DFT results

compound  case  functional  remark  result
Cu(111) (clean surface)  reaction CoCp(CO)2 → Co(CO)2* + C5H5* (CoCp(CO)2 = dicarbonyl(cyclopentadienyl)cobalt), lateral cell area 0.88 nm², under 10 Pa of gas  transition-state theory on rev-vdW-DF2//r2SCAN+rVV10  this method missed its lab check on sticking probabilities; a lower path may exist; a structure isn't fully relaxed; its electronic state is in doubt; the path was followed in a higher electronic state; the saddle may be that of another motion; with estimated vibrations  log10 of the rate constant of the reaction from the adsorbed state in s⁻¹ (250 °C) 7.2
OH-terminated amorphous SiO₂ (4.1 OH nm⁻²)  reaction O-H* + RuCpEt(CO)2 → O-Ru(C5H5)(CO)2* + C2H6 (RuCpEt(CO)2 = dicarbonyl(cyclopentadienyl)(ethyl)ruthenium) at a full inhibitor layer of acetic acid (bound by AcOH + OH* → C2H3O2* + H2O; 3.4 per nm²), less one molecule per cell,, lateral cell area 1.45 nm², under 10 Pa of gas  transition-state theory on HSE06-D3(BJ)//r2SCAN+rVV10  not checked against measurements; one patch of a glass that a learned potential made; the slab has a lower form; with estimated vibrations  log10 of the rate constant of the reaction from the adsorbed state in s⁻¹ (250 °C) -2.1
Ru(0001) (clean surface)  reaction [C4H9Si]H* + HfCl4 → [C4H9Si]HfCl3* + HCl at a full inhibitor layer of butylsilane (bound by SiH3(nBu) → SiC4H10* + H2; 6.3 per nm²), less one molecule per cell,, lateral cell area 1.57 nm², under 10 Pa of gas  transition-state theory on optB88-vdW//r2SCAN+rVV10  not checked against measurements; from a constrained structure, not a true saddle; the reference layer relaxed to a lower form; the top may be a constrained point on the way into the layer; with estimated vibrations  log10 of the rate constant of the reaction from the adsorbed state in s⁻¹ (250 °C) -17.1
OH-terminated amorphous Al₂O₃ (7.2 OH nm⁻²)  reaction [C2H5O]* + Mo(NtBu)2(NMe2)2 → NMe2* + [C2H5O]Mo(NtBu)2(NMe2) (Mo(NtBu)2(NMe2)2 = bis(tert-butylimido)bis(dimethylamido)molybdenum) at a full inhibitor layer of ethanol (bound by EtOH + OH* → C2H5O* + H2O; 5.4 per nm²), less one molecule per cell,, lateral cell area 1.11 nm², under 10 Pa of gas  transition-state theory on ωB97M-V//r2SCAN+rVV10  not checked against measurements; crowded by its periodic images; from a constrained structure, not a true saddle; one patch of a glass that a learned potential made; the constraint may raise the top; the slab has a lower form; with estimated vibrations  log10 of the rate constant of the reaction from the adsorbed state in s⁻¹ (250 °C) -6.9
Mo native oxide, modeled as a-MoO₃ with 4.1 OH/nm²  reaction O-[C4H12NSi]* + MoCl5 → O-MoCl4* + [C4H12NSi]Cl at a full inhibitor layer of bis(dimethylamino)dimethylsilane (bound by SiMe2(NMe2)2 + H* → SiC4H12N* + C2H7N; 2.0 per nm²), lateral cell area 1.46 nm², under 10 Pa of gas  transition-state theory on HSE06-D3(BJ)//r2SCAN+rVV10  not checked against measurements; a structure isn't fully relaxed; one patch of a glass that a learned potential made; with estimated vibrations  log10 of the rate constant of the reaction from the adsorbed state in s⁻¹ (400 °C) 7.0
bare W(110)  reaction HfCl4 → HfCl3* + Cl* at a full inhibitor layer of butanethiol (bound by BuSH → C4H9S* + ½ H2; 6.1 per nm²), less one molecule per cell,, 1.48 nm² cell, gas at 10 Pa  transition-state theory on rev-vdW-DF2//r2SCAN+rVV10  not checked against measurements; from a constrained structure, not a true saddle; the inhibitors move aside, over an unknown barrier; the reference layer relaxed to a lower form; the top may be a constrained point on the way into the layer; the top of the way in, as none of the reaction's own was located; with estimated vibrations  log10 of the rate constant of the reaction from the adsorbed state in s⁻¹ (250 °C) 0.9
Cl-passivated Si(100)-2×1 with each dimer atom bonded to one Cl  reaction RuCp2 → Ru(C5H5)* + C5H5* (opening one of the surface's Si-Si bonds; RuCp2 = bis(cyclopentadienyl)ruthenium), lateral cell area 1.18 nm², under 10 Pa of gas  transition-state theory on HSE06-D3(BJ)//r2SCAN+rVV10  r2SCAN+rVV10 missed its lab check on sticking probabilities; with estimated vibrations  log10 of the rate constant of the reaction from the adsorbed state in s⁻¹ (250 °C) -23.5
molybdenum (110) surface with an ordered (2×1) oxygen adlayer in three-fold hollows at half-monolayer coverage  reaction Ru(EtCp)2 → C14H17Ru* + H* (by C-H scission, on the surface's metal atoms; Ru(EtCp)2 = bis(ethylcyclopentadienyl)ruthenium) at a full inhibitor layer of butanethiol (bound by BuSH → C4H9S* + ½ H2; 5.0 per nm²), lateral cell area 1.82 nm², under 10 Pa of gas  transition-state theory on optB88-vdW//r2SCAN+rVV10  not checked against measurements; a structure isn't fully relaxed; from a constrained structure, not a true saddle; with estimated vibrations  log10 of the rate constant of the reaction from the adsorbed state in s⁻¹ (250 °C) -25.4